Computed values

the reaction CCHCCHCHCHCO* → CCHCHCHCCHC* + O* on Rh(111)
functional: harmonic transition-state theory on optB88-vdW//rev-vdW-DF2
remark: the same calculation in rev-vdW-DF2 missed its lab check on barriers
log10 of the forward rate constant in s⁻¹ at 200 °C: -3.4
log10 of the forward rate constant in s⁻¹ at 300 °C: -0.5
log10 of the forward rate constant in s⁻¹ at 400 °C: 1.5
log10(k<sub>rev</sub>/s⁻¹) at 300 °C, per site at unit coverages: -1.5

dissociation of Al(CH<sub>3</sub>CH(CH<sub>2</sub>)CH<sub>3</sub>)3I* into Al(CH<sub>3</sub>CH(CH<sub>2</sub>)CH<sub>3</sub>)3* and I* on Al/Sc-terminated Al<sub>3</sub>Sc(111)
functional: harmonic transition-state theory on r2SCAN+rVV10//rev-vdW-DF2
remark: the same calculation in rev-vdW-DF2 missed its lab check on barriers; an adsorbate has partly split
log10 of the forward rate constant in s⁻¹ at 200 °C: 10.4
log10 of the forward rate constant in s⁻¹ at 300 °C: 10.8
log10 of the forward rate constant in s⁻¹ at 400 °C: 11.1

surface reaction Ti(C<sub>2</sub>H<sub>5</sub>)Br<sub>3</sub>(a) → TiBr<sub>3</sub>(a) + C<sub>2</sub>H<sub>5</sub>(a) over Al-terminated TiAl(110) (γ phase)
functional: harmonic transition-state theory on RPBE//rev-vdW-DF2
log10 of the forward rate constant in s⁻¹ at 200 °C: 7.3
log10 of the forward rate constant in s⁻¹ at 300 °C: 8.4
log10 of the forward rate constant in s⁻¹ at 400 °C: 9.2

the reaction CH2N* → HCN* + H* on Si-terminated TaSi2(10-12)
functional: harmonic transition-state theory on rev-vdW-DF2
remark: this method missed its lab check on barriers; the surface itself rearranges
log10 of the forward rate constant in s⁻¹ at 200 °C: -0.9
log10 of the forward rate constant in s⁻¹ at 300 °C: 1.6
log10 of the forward rate constant in s⁻¹ at 400 °C: 3.3
log10(k<sub>rev</sub>/s⁻¹) at 300 °C, per site at unit coverages: 3.4

Ni(CO)<sub>3</sub>* decomposition to Ni(CO)<sub>2</sub>* + CO* on an Ni-terminated δ-Ni<sub>2</sub>Si(100) slab with axes labelled so that b < a < c
functional: harmonic transition-state theory on r2SCAN+rVV10//rev-vdW-DF2
remark: the same calculation in rev-vdW-DF2 missed its lab check on barriers
log10 of the forward rate constant in s⁻¹ at 200 °C: 8.2
log10 of the forward rate constant in s⁻¹ at 300 °C: 9.1
log10 of the forward rate constant in s⁻¹ at 400 °C: 9.7
log10(k<sub>rev</sub>/s⁻¹) at 300 °C, per site at unit coverages: 6.7

*SiCl<sub>2</sub>SiCl<sub>3</sub> decomposition to *SiCl<sub>3</sub> + *SiCl<sub>2</sub> over the Si-terminated (021) facet of ZrSi<sub>2</sub> (lattice constants c < a < b)
functional: harmonic transition-state theory on optB88-vdW//rev-vdW-DF2
remark: the same calculation in rev-vdW-DF2 missed its lab check on barriers
log10 of the forward rate constant in s⁻¹ at 200 °C: 4.3
log10 of the forward rate constant in s⁻¹ at 300 °C: 5.8
log10 of the forward rate constant in s⁻¹ at 400 °C: 6.8
log10(k<sub>rev</sub>/s⁻¹) at 300 °C, per site at unit coverages: -0.7

the reaction AlCl3I* → AlCl3* + I* on Al-terminated θ-CuAl2(001)
functional: harmonic transition-state theory on rev-vdW-DF2
remark: this method missed its lab check on barriers
log10 of the forward rate constant in s⁻¹ at 200 °C: 12.1
log10 of the forward rate constant in s⁻¹ at 300 °C: 12.1
log10 of the forward rate constant in s⁻¹ at 400 °C: 12.1
log10(k<sub>rev</sub>/s⁻¹) at 300 °C, per site at unit coverages: 10.3

elementary step SiCl<sub>2</sub>N(CH<sub>3</sub>)<sub>2</sub>* + * → SiClN(CH<sub>3</sub>)<sub>2</sub>* + Cl* on CoSi<sub>2</sub>(111) with Si termination
functional: harmonic transition-state theory on rev-vdW-DF2
remark: this method missed its lab check on barriers
log10 of the forward rate constant in s⁻¹ at 200 °C: 7.2
log10 of the forward rate constant in s⁻¹ at 300 °C: 8.3
log10 of the forward rate constant in s⁻¹ at 400 °C: 9.0
log10(k<sub>rev</sub>/s⁻¹) at 300 °C, per site at unit coverages: 10.6

SiF<sub>3</sub>N(CH<sub>3</sub>)<sub>2</sub>(ads) → N(CH<sub>3</sub>)<sub>2</sub>(ads) + SiF<sub>3</sub>(ads) on NiSi<sub>2</sub>(111) with Si termination
functional: harmonic transition-state theory on rev-vdW-DF2
remark: this method missed its lab check on barriers
log10 of the forward rate constant in s⁻¹ at 200 °C: 3.4
log10 of the forward rate constant in s⁻¹ at 300 °C: 4.6
log10 of the forward rate constant in s⁻¹ at 400 °C: 5.5
log10(k<sub>rev</sub>/s⁻¹) at 300 °C, per site at unit coverages: 0.3
log10 of the reactive uptake coefficient per gas-surface collision at T = 300 °C: -8.4

SiICH<sub>2</sub>CHCH<sub>2</sub>* dissociation into CH<sub>2</sub>CHCH<sub>2</sub>* and SiI* on the Co/Si-terminated CoSi(100) surface
functional: harmonic transition-state theory on r2SCAN+rVV10//rev-vdW-DF2
remark: the same calculation in rev-vdW-DF2 missed its lab check on barriers; the slab's lower magnetic state isn't used
log10 of the forward rate constant in s⁻¹ at 200 °C: 2.4
log10 of the forward rate constant in s⁻¹ at 300 °C: 4.2
log10 of the forward rate constant in s⁻¹ at 400 °C: 5.5
log10(k<sub>rev</sub>/s⁻¹) at 300 °C, per site at unit coverages: 6.0

reaction MoCp(CO)* → Mo(Cp)* + CO* on Mo(321)
functional: harmonic transition-state theory on RPBE//rev-vdW-DF2
remark: the barrier may be far too high, as the path may not begin at the reactant's lowest pose
log10 of the forward rate constant in s⁻¹ at 200 °C: 0.3
log10 of the forward rate constant in s⁻¹ at 300 °C: 2.4
log10 of the forward rate constant in s⁻¹ at 400 °C: 3.9
log10(k<sub>rev</sub>/s⁻¹) at 300 °C, per site at unit coverages: 9.4

SiCl<sub>2</sub>F(a) → SiCl<sub>2</sub>(a) + F(a) on NiSi(111)-Ni/Si
functional: harmonic transition-state theory on rev-vdW-DF2
remark: this method missed its lab check on barriers
log10 of the forward rate constant in s⁻¹ at 200 °C: 6.0
log10 of the forward rate constant in s⁻¹ at 300 °C: 7.2
log10 of the forward rate constant in s⁻¹ at 400 °C: 8.0
log10(k<sub>rev</sub>/s⁻¹) at 300 °C, per site at unit coverages: 3.0

surface reaction CH<sub>3</sub>(ads) → CH<sub>2</sub>(ads) + H(ads) on C49-TiSi<sub>2</sub>(021) with Si termination (lattice parameters a < c < b)
functional: harmonic transition-state theory on optB88-vdW//rev-vdW-DF2
remark: the same calculation in rev-vdW-DF2 missed its lab check on barriers
log10 of the forward rate constant in s⁻¹ at 200 °C: 4.1
log10 of the forward rate constant in s⁻¹ at 300 °C: 5.7
log10 of the forward rate constant in s⁻¹ at 400 °C: 6.7
log10(k<sub>rev</sub>/s⁻¹) at 300 °C, per site at unit coverages: 8.5

surface reaction Al(CH<sub>3</sub>)<sub>2</sub>I_ads → Al(CH<sub>3</sub>)I_ads + CH<sub>3</sub>_ads over Cu(111)
functional: harmonic transition-state theory on optB88-vdW//rev-vdW-DF2
remark: the same calculation in rev-vdW-DF2 missed its lab check on barriers
log10 of the forward rate constant in s⁻¹ at 200 °C: 4.5
log10 of the forward rate constant in s⁻¹ at 300 °C: 5.8
log10 of the forward rate constant in s⁻¹ at 400 °C: 6.7
log10 of the reactive uptake coefficient per gas-surface collision at T = 300 °C: 0.0

elementary step CH<sub>3</sub>CHCH* + * → CH<sub>3</sub>CCH* + H* on Al<sub>3</sub>Ti(110) with Al termination
functional: harmonic transition-state theory on rev-vdW-DF2
remark: this method missed its lab check on barriers
log10 of the forward rate constant in s⁻¹ at 200 °C: 7.4
log10 of the forward rate constant in s⁻¹ at 300 °C: 8.3
log10 of the forward rate constant in s⁻¹ at 400 °C: 8.9
log10(k<sub>rev</sub>/s⁻¹) at 300 °C, per site at unit coverages: 7.6

the reaction N2* → 2 N* on Ru(0001) precovered with 11.8 O per nm², 1.02 nm² cell
functional: harmonic transition-state theory on r2SCAN+rVV10//rev-vdW-DF2
remark: the same calculation in rev-vdW-DF2 missed its lab check on clean surfaces' barriers
log10 of the forward rate constant in s⁻¹ at 200 °C: -21.8
log10 of the forward rate constant in s⁻¹ at 300 °C: -16.0
log10 of the forward rate constant in s⁻¹ at 400 °C: -11.9
log10(k<sub>rev</sub>/s⁻¹) at 300 °C, per site at unit coverages: -5.8
log10 γ (reaction probability per gas-phase collision with the surface, no blocking by the layer, 300 °C): -28.2

reaction Ir(C2H4)(Cp)* → Ir(Cp)* + C2H4* on Ir(111)
functional: harmonic transition-state theory on r2SCAN+rVV10//rev-vdW-DF2
remark: the same calculation in rev-vdW-DF2 missed its lab check on barriers; the barrier may be far too high, as the path may not begin at the reactant's lowest pose
log10 of the forward rate constant in s⁻¹ at 200 °C: 2.6
log10 of the forward rate constant in s⁻¹ at 300 °C: 4.6
log10 of the forward rate constant in s⁻¹ at 400 °C: 6.0
log10(k<sub>rev</sub>/s⁻¹) at 300 °C, per site at unit coverages: 1.2

surface step C<sub>2</sub>H<sub>2</sub>(ads) → CHC(ads) + H(ads) on CsCl-structured RuSi(110) with mixed Ru/Si termination
functional: harmonic transition-state theory on optB88-vdW//rev-vdW-DF2
remark: the same calculation in rev-vdW-DF2 missed its lab check on barriers
log10 of the forward rate constant in s⁻¹ at 200 °C: 1.6
log10 of the forward rate constant in s⁻¹ at 300 °C: 3.8
log10 of the forward rate constant in s⁻¹ at 400 °C: 5.3
log10(k<sub>rev</sub>/s⁻¹) at 300 °C, per site at unit coverages: 5.6
log10 of the reactive uptake coefficient per gas-surface collision at T = 300 °C: 0.0

CH<sub>3</sub>* → CH<sub>2</sub>* + H* on the Si-terminated tetragonal WSi<sub>2</sub>(112) surface
functional: harmonic transition-state theory on RPBE//rev-vdW-DF2
remark: the surface itself rearranges
log10 of the forward rate constant in s⁻¹ at 200 °C: -5.4
log10 of the forward rate constant in s⁻¹ at 300 °C: -2.3
log10 of the forward rate constant in s⁻¹ at 400 °C: -0.1
log10(k<sub>rev</sub>/s⁻¹) at 300 °C, per site at unit coverages: 2.9

reaction Al(dmap)(CH3)* → Al(CH3)* + dmap* on Ni(111), dmap: 1-dimethylamino-2-propoxide
functional: harmonic transition-state theory on optB88-vdW//rev-vdW-DF2
remark: the same calculation in rev-vdW-DF2 missed its lab check on barriers
log10 of the forward rate constant in s⁻¹ at 200 °C: 3.4
log10 of the forward rate constant in s⁻¹ at 300 °C: 5.0
log10 of the forward rate constant in s⁻¹ at 400 °C: 6.1
log10(k<sub>rev</sub>/s⁻¹) at 300 °C, per site at unit coverages: 8.0

the reaction TiNF* → TiF* + N* on N/Ti-terminated TiN(100)
functional: harmonic transition-state theory on rev-vdW-DF2
remark: this method missed its lab check on barriers
log10 of the forward rate constant in s⁻¹ at 200 °C: -19.5
log10 of the forward rate constant in s⁻¹ at 300 °C: -13.9
log10 of the forward rate constant in s⁻¹ at 400 °C: -10.0
log10(k<sub>rev</sub>/s⁻¹) at 300 °C, per site at unit coverages: 10.6

dissociation of adsorbed SiH<sub>3</sub>F into adsorbed SiH<sub>2</sub>F and H on W(110)
functional: harmonic transition-state theory on RPBE//rev-vdW-DF2
remark: it probably has a faster way to split
log10 of the forward rate constant in s⁻¹ at 200 °C: 12.7
log10 of the forward rate constant in s⁻¹ at 300 °C: 12.7
log10 of the forward rate constant in s⁻¹ at 400 °C: 12.8
log10(k<sub>rev</sub>/s⁻¹) at 300 °C, per site at unit coverages: 9.6
log10 of the reactive uptake coefficient per gas-surface collision at T = 300 °C: 0.0

reaction Hf(N(CH3)2)2(NH)* → Hf(N(CH3)2)2N* + H* on Hf/N-terminated HfN(100)
functional: harmonic transition-state theory on r2SCAN+rVV10//rev-vdW-DF2
remark: the same calculation in rev-vdW-DF2 missed its lab check on barriers; the program warned about an electronic state
log10 of the forward rate constant in s⁻¹ at 200 °C: -1.6
log10 of the forward rate constant in s⁻¹ at 300 °C: 0.9
log10 of the forward rate constant in s⁻¹ at 400 °C: 2.6
log10(k<sub>rev</sub>/s⁻¹) at 300 °C, per site at unit coverages: -1.3

elementary step Al(CH<sub>3</sub>)ClF* + * → Al(CH<sub>3</sub>)Cl* + F* on RuAl(100) with Al termination
functional: harmonic transition-state theory on optB88-vdW//rev-vdW-DF2
remark: the same calculation in rev-vdW-DF2 missed its lab check on barriers
log10 of the forward rate constant in s⁻¹ at 200 °C: 3.2
log10 of the forward rate constant in s⁻¹ at 300 °C: 5.0
log10 of the forward rate constant in s⁻¹ at 400 °C: 6.2
log10(k<sub>rev</sub>/s⁻¹) at 300 °C, per site at unit coverages: 10.2
log10 of the reactive uptake coefficient per gas-surface collision at T = 300 °C: 0.0

elementary step CH<sub>2</sub>N* + * → HCN* + H* on NbSi<sub>2</sub>(10-12) with Si termination
functional: harmonic transition-state theory on rev-vdW-DF2
remark: this method missed its lab check on barriers; the surface itself rearranges
log10 of the forward rate constant in s⁻¹ at 200 °C: 0.7
log10 of the forward rate constant in s⁻¹ at 300 °C: 2.8
log10 of the forward rate constant in s⁻¹ at 400 °C: 4.4

dissociation of adsorbed CHOH into adsorbed COH and H on Co(0001)
functional: harmonic transition-state theory on optB88-vdW//rev-vdW-DF2
remark: the same calculation in rev-vdW-DF2 missed its lab check on barriers; no saddle was found on the path
log10 of the forward rate constant in s⁻¹ at 200 °C: 12.0
log10 of the forward rate constant in s⁻¹ at 300 °C: 12.4
log10 of the forward rate constant in s⁻¹ at 400 °C: 12.6
log10(k<sub>rev</sub>/s⁻¹) at 300 °C, per site at unit coverages: 5.3

reaction Ta(N(CH3)2)(NH)* → Ta(N(CH3)2)* + NH* on N-terminated ε-TaN(10-11)
functional: harmonic transition-state theory on optB88-vdW//rev-vdW-DF2
remark: the same calculation in rev-vdW-DF2 missed its lab check on barriers; the saddle has no imaginary mode on a rigid slab
log10 of the forward rate constant in s⁻¹ at 200 °C: 5.0
log10 of the forward rate constant in s⁻¹ at 300 °C: 6.6
log10 of the forward rate constant in s⁻¹ at 400 °C: 7.7
log10(k<sub>rev</sub>/s⁻¹) at 300 °C, per site at unit coverages: 8.0

Al(C<sub>2</sub>H<sub>5</sub>)F* dissociation into AlF* and C<sub>2</sub>H<sub>5</sub>* on the Al/Co-terminated CoAl(110) surface
functional: harmonic transition-state theory on optB88-vdW//rev-vdW-DF2
remark: the same calculation in rev-vdW-DF2 missed its lab check on barriers
log10 of the forward rate constant in s⁻¹ at 200 °C: 8.4
log10 of the forward rate constant in s⁻¹ at 300 °C: 9.1
log10 of the forward rate constant in s⁻¹ at 400 °C: 9.5
log10(k<sub>rev</sub>/s⁻¹) at 300 °C, per site at unit coverages: 8.5

reaction Mo((CH3)3CN)2(N(CH3)2)* → Mo((CH3)3CN)(N(CH3)2)* + (CH3)3CN* on Si-terminated hexagonal MoSi2(10-11)
functional: harmonic transition-state theory on RPBE//rev-vdW-DF2
log10 of the forward rate constant in s⁻¹ at 200 °C: 2.2
log10 of the forward rate constant in s⁻¹ at 300 °C: 4.0
log10 of the forward rate constant in s⁻¹ at 400 °C: 5.3
log10(k<sub>rev</sub>/s⁻¹) at 300 °C, per site at unit coverages: 5.9

CH<sub>3</sub>CH<sub>2</sub>CH<sub>3</sub>(a) → CH<sub>3</sub>CH<sub>2</sub>CH<sub>2</sub>(a) + H(a) on IrAl(110)-Al/Ir
functional: harmonic transition-state theory on RPBE//rev-vdW-DF2
remark: the reactant is unbound in this method, so this means little
log10 of the forward rate constant in s⁻¹ at 200 °C: 4.5
log10 of the forward rate constant in s⁻¹ at 300 °C: 5.9
log10 of the forward rate constant in s⁻¹ at 400 °C: 6.8

the reaction SiH2Cl2* → SiHCl2* + H* on Si-terminated MnP-type RhSi(011) (axes b < a < c)
functional: harmonic transition-state theory on RPBE//rev-vdW-DF2
remark: the reactant is unbound in this method, so this means little
log10 of the forward rate constant in s⁻¹ at 200 °C: 11.5
log10 of the forward rate constant in s⁻¹ at 300 °C: 11.6
log10 of the forward rate constant in s⁻¹ at 400 °C: 11.6

the reaction Al(CH3O)(CH3)* → Al(CH3)* + CH3O* on Al-terminated Al3Ta(110)
functional: harmonic transition-state theory on RPBE//rev-vdW-DF2
log10 of the forward rate constant in s⁻¹ at 200 °C: 3.8
log10 of the forward rate constant in s⁻¹ at 300 °C: 5.2
log10 of the forward rate constant in s⁻¹ at 400 °C: 6.3
log10(k<sub>rev</sub>/s⁻¹) at 300 °C, per site at unit coverages: 10.0